trigonal MgCuZn4O6 (magnesium copper zinc oxide) [P3m1]; PBE; magnetic moment: 0.04 μB/atom
cubic intermetallic TiCoMoAl [F-43m]; PBEsol; magnetic moment: 0.65 μB/atom
tetragonal C1 Ge2 Mn2 Y1 [P4/mmm], shear strain of +1.5% between the [100] and [001] directions; PBE; magnetic moment: 0.23 μB/atom
trigonal Ba6Ti5MnO18 (barium titanium manganese oxide) [P3m1]; r²SCAN; magnetic moment: 0.10 μB/atom
tetragonal VNbO4 (vanadium niobium oxide) [I-4m2], ferromagnetically ordered; PBE; magnetic moment: 0.31 μB/atom
ilmenite-type MnSnO3, P = 12 GPa; r²SCAN; magnetic moment: 0.00 μB/atom
triclinic CuNiRh2F12 (copper nickel rhodium fluoride) [P-1]; PBE (remark: doubtful); magnetic moment: 0.31 μB/atom
rhombohedral intermetallic MoMn2Ni [R-3m]; PBE; magnetic moment: 0.57 μB/atom
CoBr2 [P-3m1], spins alternating (10-10) planes; rev-vdW-DF2; magnetic moment: 0.00 μB/atom
cubic Sc6Ni16Ge7 (scandium nickel germanide) [Fm-3m]; PBE; magnetic moment: 0.00 μB/atom
orthorhombic TiTaO4 (titanium tantalum oxide) [Cmmm]; PBE; magnetic moment: 0.12 μB/atom
tetragonal intermetallic FeMn2PtNi4 [P4mm]; r²SCAN; magnetic moment: 1.72 μB/atom
monoclinic PbFeVO5 (lead iron vanadium oxide) [C2/m]; PBE+U; magnetic moment: 0.00 μB/atom
tetragonal Cl1 O4 Sm1 Y2 [P4/mmm], P = 3 GPa; PBE; magnetic moment: 0.62 μB/atom
orthorhombic O1 Te1 V1 [Cmmm]; PBEsol; magnetic moment: 0.46 μB/atom
hexagonal intermetallic FeCo2Ni [P-6m2]; LAK; magnetic moment: 1.77 μB/atom
BaVS3 [P63/mmc], on the lattice of BaHfS3; PBE; magnetic moment: 0.20 μB/atom
monoclinic Co3 Ge1 Ni1 Si1 [Pm], (010) biaxial strain, ε = +4.5%; PBE; magnetic moment: 0.28 μB/atom
Heusler FeCo2Ge [Fm-3m], at 7.5 GPa; PBE; magnetic moment: 1.37 μB/atom [experimental value: FeCo2Ge (L2_1, Fm-3m) at ambient pressure: saturation moment per atom = 1.43 μB]
tetragonal Sr2IrSnO6 (strontium iridium tin oxide) [P4/mmm]; r²SCAN; magnetic moment: 0.10 μB/atom
triclinic Rb2InVF6 (rubidium indium vanadium fluoride) [P-1]; r²SCAN; magnetic moment: 0.20 μB/atom
trigonal HfCrN2 (hafnium chromium nitride) [P-3m1]; WC; magnetic moment: 0.59 μB/atom
hexagonal B2 K3 O12 V3 [P-62m]; PBE+U; magnetic moment: 0.00 μB/atom
cubic BaSrRu2O6 (barium strontium ruthenium oxide) [Fm-3m], under biaxial strain of -1.5% in the (111) plane, other dimensions fixed; PBEsol; magnetic moment: 0.27 μB/atom
CaMn2Sb2 [P-3m1], at 6 GPa; PBEsol; magnetic moment: 0.00 μB/atom
tetragonal intermetallic CoCu2 [I4/mmm]; PBE; magnetic moment: 0.54 μB/atom
rhombohedral Mn2CoAgSb2 (manganese cobalt silver antimonide) [R3m], -2% axial strain in the [11-20] direction; vdW-DF-C09; magnetic moment: 1.34 μB/atom
monoclinic La2NiVO6 (lanthanum nickel vanadium oxide) [P2_1/c]; r²SCAN; magnetic moment: 0.30 μB/atom
orthorhombic intermetallic Mn5FeSn2 [Amm2], P = 15 GPa; PBE; magnetic moment: 1.20 μB/atom
rhombohedral intermetallic FePtPdNi [R3m], (10-10) biaxial strain, ε = +2%; LAK; magnetic moment: 1.09 μB/atom
rhombohedral LaFeO3 (lanthanum iron oxide) [R-3c]; PBEsol; magnetic moment: 0.59 μB/atom [experimental value: LaFeO3 (orthorhombic perovskite, Pnma): saturation moment per atom = 0.0088 μB (single crystal, in a saturating field, weak ferromagnetic moment of canted antiferromagnet)]
rhombohedral intermetallic Er2CuAl3 [R-3m]; PBEsol; magnetic moment: 0.82 μB/atom